formula; space group; method; result
AgPb(CO3)2; C2/c, no. 15; r2SCAN meta-GGA; "electron DOS effective mass 6.1 m_e; electron effective density of states (Nc) at 300 K 3.8e+20 per cm³; energy difference from the first conduction band to the next with the same spin 0.00 eV; hole effective mass m_h* 2.1 m_e; density of states effective mass of holes 7.1 m_e; hole effective density of states (Nv) at 300 K 4.8e+20 per cm³"
C12H9ClMnN8; P-1; r²SCAN+rVV10; "elastic constant C11 25.6 GPa; elastic constant C12 8.2 GPa; elastic constant C13 12.6 GPa; elastic constant C22 26.7 GPa; elastic constant C23 12.3 GPa; elastic constant C33 21.8 GPa"